Computed values

* zinc-blende AlP: WC computed band gap E_g 1.46 eV [experiment: band gap 2.45 eV (300 K, indirect)]
* Ge2SbInS5 in P3m1, trigonal, two-dimensional structure, 2 layers: rVV10 (remark: doubtful) IP 5.27 eV